When randomly placed P atoms on Al sites in RuAl (Pm-3m) (6.1 per 100 lattice sites, or 12% of the Al sites, atoms at rest, averaged over directions) is calculated with LDA + Kubo-Greenwood on PBEsol geometries, the residual resistivity is 9.6 μΩ cm and the residual resistivity per defect concentration is 1.6 μΩ cm per % of sites.
We ran r²SCAN + Kubo-Greenwood on PBEsol geometries on molybdenum atoms randomly occupying tantalum lattice sites in cubic Ta (Im-3m) (concentration of 3.0 per 100 host sites, no thermal vibrations, isotropic average) (remark: spin-orbit coupling, which is left out, would probably raise it) and found that its residual resistivity is 2.5 μΩ cm and its residual resistivity per defect concentration is 0.83 μΩ cm per % of sites.
We ran LDA + Kubo-Greenwood on PBEsol geometries on fluorine atoms randomly occupying nitrogen lattice sites in trigonal Ta2N (P-3m1) (9% of N sites, equivalent to 3.0 per 100 total lattice sites, no thermal vibrations, isotropic average) (remark: many defects may have changed form on relaxing) and found that its residual resistivity is 64.5 μΩ cm and its residual resistivity per defect concentration is 21 μΩ cm per % of sites.
We ran r²SCAN + Kubo-Greenwood on PBEsol geometries on molybdenum atoms randomly occupying aluminum lattice sites in cubic Al (Fm-3m) (concentration of 5.8 per 100 host sites, no thermal vibrations, isotropic average) and found that its residual resistivity is 47.3 μΩ cm and its residual resistivity per defect concentration is 8.2 μΩ cm per % of sites.
When silver atoms randomly occupying titanium lattice sites in orthorhombic TiSi2 (Fddd) (36% of Ti sites, equivalent to 11.9 per 100 total lattice sites, no thermal vibrations, isotropic average) is calculated with PBEsol + Kubo-Greenwood, the residual resistivity is 165 μΩ cm and the residual resistivity per defect concentration is 14 μΩ cm per % of sites.
When argon atoms randomly occupying copper lattice sites in cubic Cu (Fm-3m) (concentration of 5.8 per 100 host sites, no thermal vibrations, isotropic average) is calculated with LDA + Kubo-Greenwood on PBEsol geometries (remark: the lattice partly rebuilt itself on relaxing; a cell changed shape, which a film might not allow), the residual resistivity is 30.9 μΩ cm and the residual resistivity per defect concentration is 5.4 μΩ cm per % of sites.
When zinc atoms randomly occupying silicon lattice sites in orthorhombic NiSi (Pnma) (12% of Si sites, equivalent to 6.2 per 100 total lattice sites, no thermal vibrations, isotropic average) is calculated with LDA + Kubo-Greenwood on PBEsol geometries (remark: a cell changed shape, which a film might not allow), the residual resistivity is 20.4 μΩ cm and the residual resistivity per defect concentration is 3.3 μΩ cm per % of sites.
When rhenium atoms randomly occupying nickel lattice sites in cubic NiAl (Pm-3m) (24% of Ni sites, equivalent to 11.8 per 100 total lattice sites, no thermal vibrations, isotropic average) is calculated with PBEsol + Kubo-Greenwood, the residual resistivity is 83.3 μΩ cm and the residual resistivity per defect concentration is 7.1 μΩ cm per % of sites.
When randomly placed Ge atoms on Mo sites in Mo (Im-3m) (3.0 per 100 lattice sites, atoms at rest, averaged over directions) is calculated with PBEsol + Kubo-Greenwood, the residual resistivity is 21.1 μΩ cm and the residual resistivity per defect concentration is 7.0 μΩ cm per % of sites.
When randomly placed Ru atoms on W sites in W (Im-3m) (12.0 per 100 lattice sites, atoms at rest, averaged over directions) is calculated with PBEsol + Kubo-Greenwood, the residual resistivity is 33.5 μΩ cm and the residual resistivity per defect concentration is 2.8 μΩ cm per % of sites.
When randomly placed Hf atoms on Ir sites in Ir (Fm-3m) (12.0 per 100 lattice sites, atoms at rest, averaged over directions) is calculated with LDA + Kubo-Greenwood on PBEsol geometries (remark: spin-orbit coupling, which is left out, would probably raise it), the residual resistivity is 44.3 μΩ cm and the residual resistivity per defect concentration is 3.7 μΩ cm per % of sites.
We ran r²SCAN + Kubo-Greenwood on PBEsol geometries on rhodium atoms randomly occupying copper lattice sites in tetragonal CuAl2 (I4/mcm) (36% of Cu sites, equivalent to 11.9 per 100 total lattice sites, no thermal vibrations, isotropic average) and found that its residual resistivity is 23.6 μΩ cm and its residual resistivity per defect concentration is 2.0 μΩ cm per % of sites.
We ran r²SCAN + Kubo-Greenwood on PBEsol geometries on rhenium atoms randomly occupying aluminum lattice sites in cubic Al3Sc (Pm-3m) (16% of Al sites, equivalent to 12.0 per 100 total lattice sites, no thermal vibrations, isotropic average) and found that its residual resistivity is 162 μΩ cm and its residual resistivity per defect concentration is 13 μΩ cm per % of sites.
When nickel atoms randomly occupying cobalt lattice sites in cubic CoSi2 (Fm-3m) (17% of Co sites, equivalent to 5.8 per 100 total lattice sites, no thermal vibrations, isotropic average) is calculated with r²SCAN + Kubo-Greenwood on PBEsol geometries (remark: the extrapolation to zero broadening is over 20% unsure), the residual resistivity is 3.4 μΩ cm and the residual resistivity per defect concentration is 0.59 μΩ cm per % of sites.